According to r²SCAN ΔSCF on r²SCAN+rVV10 geometries, a surface Al atom (bonded to F and 4 O, and to Cl of the adsorbate; 1.9 Å below the adsorbate-free surface's top heavy atom) beside intact adsorbed Cl2 on amorphous Al2O3 surface with F at an areal density of 7.2 atoms/nm² (coverage = 0.90/nm2) (remark: its lab check passed, but had no case like this; one small patch, and a learned potential made the glass; the surface is metastable, as it has a lower form) has an Al 2p3/2 relative binding energy (substrate line set to zero) of 0.76 eV, an Al 2p3/2 initial-state shift vs. the substrate line of 0.67 eV and a final-state contribution to the Al 2p3/2 core-level shift relative to the substrate peak of 0.09 eV. At the r²SCAN on HSE06 geometries level, Cl on O's site next to F on O's site in monoclinic ZrO2 [P21/c] (charge -1, spin 1/2, on the O site with 3 Zr at a mean 2.09 Å and the O site with 3 Zr at a mean 2.09 Å, about C1 symmetry, nucleus: Zr with 7 O at 2.06 to 2.29 Å, 3.26 Å from the atom with the most spin) (remark: this charge is never the stable one) shows a Voronoi spin population of the atom of 0.082 electrons.